formula	symmetry	system	theory	remark	result
PdNi2Zn3	P4/mmm, tetragonal	-	rev-vdW-DF2	-	electronic density of states near the Fermi level (within about 0.4 eV) 0.369 states/eV per atom
ZnNiSb2	P-3m1, trigonal	-	SevenNet-0 (machine-learned potential)	-	c44 6.82 GPa; VRH Poisson's ratio 0.429; vL (polycrystal) 3.137 km/s; transverse sound velocity vt of the polycrystalline aggregate 1.106 km/s; Debye temperature from elastic wave velocities 137.7 K
Sn2Ge2STe2Se	Pm, monoclinic	-	rVV10	-	conduction-band effective mass 0.24 m_e
Hf2ZnIn	P4/mmm, tetragonal	-	DFT-PBEsol	-	electronic density of states near the Fermi level (within about 0.4 eV) 0.778 states/eV per atom; maximum zone-centre phonon frequency ω_max of the modelled cell 189.9 1/cm
Ba4AsBrCl4	Cm, monoclinic	-	DFT-HSE06	-	average volume per atom 37.6 Å3/atom
FrAlS2	C2/c, monoclinic	-	DFT-HSE06	-	theoretical direct gap Eg,dir 4.179 eV
Sr2Y	R-3m, rhombohedral	-	DFT-PBEsol	-	average volume per atom 42.0 Å3/atom
Ba2Ca2SiGeS8	Pm, monoclinic	-	GW (G0W0 from r²SCAN)	-	theoretical direct gap Eg,dir 4.460 eV
VSi	P213, cubic	-	RPA@r²SCAN	-	ΔEf -0.42 eV atom⁻¹
BaSr3S4	Cmmm, orthorhombic	-	DFT-PBEsol	-	ΔEf -2.19 eV atom⁻¹
Sr4Te3S	Pm-3m	-	DFT-PBEsol	-	vL (polycrystal) 3.876 km/s; transverse sound velocity vt of the polycrystalline aggregate 2.259 km/s; Debye temperature from elastic wave velocities 230.2 K
Co2Al2Si	P-3m1, trigonal	+2% uniaxial strain along [0001], other dimensions held	DFT-r2SCAN	-	theoretical bandgap energy 0.00 eV
InGa5NPBi4	Pmm2	-	DFT-r2SCAN	-	electronic density of states near the Fermi level (within about 0.4 eV) 0.119 states/eV per atom
TaAu3	P4/nmm	-	DFT-r2SCAN	-	average volume per atom 17.7 Å3/atom
LaInSiGe	P3m1, trigonal	-	DFT-PBEsol	-	electronic density of states near the Fermi level (within about 0.4 eV) 0.385 states/eV per atom; arithmetic mean of the Voigt and Reuss shear moduli 30.18 GPa; Young's modulus (Voigt–Reuss–Hill average) 78.95 GPa; maximum zone-centre phonon frequency ω_max of the modelled cell 296.5 1/cm; mixing energy relative to LaInSi2 and LaInGe2 in the P-3m1 structure 6.428 meV per atom; VRH Poisson's ratio 0.308
BeMg4S4Te	R3m, rhombohedral	-	DFT-r2SCAN	-	harmonic mean of the directional hole effective masses 0.442 m_e
L21 ScCu2Ga	-	-	DFT-r2SCAN	-	ΔEf -0.41 eV atom⁻¹
RuNiCu4	P4/mmm, tetragonal	-	DFT-PBEsol	without LO-TO splitting	highest phonon wavenumber at q = 0 (without LO–TO splitting) 276 1/cm
wolframite-type NiMoO4	-	-3% biaxial strain in the (001) plane	DFT-HSE06	not the ground state	longest Mo bond length in the first coordination shell 2.110 Å; strain perpendicular to the (001) plane 2.374 %
BaPdIn	P-6m2, hexagonal	-	PET-MAD-S 1.6 (machine-learned potential)	-	c44 18.38 GPa; VRH Poisson's ratio 0.403
Ga2Se5	I4/m	-	DFT-PBEsol	-	conduction-band effective mass 0.19 m_e
Zr6MoSn	Pm-3	-	MS1	-	ΔEf -0.13 eV atom⁻¹
Ti2NSb	R3m	-	DFT (LDA)	-	ΔEf -1.31 eV atom⁻¹
V4WRu	Cmmm, orthorhombic	-	AM05	doubtful: it includes the strain energy of another functional's geometry	ΔEf -0.23 eV atom⁻¹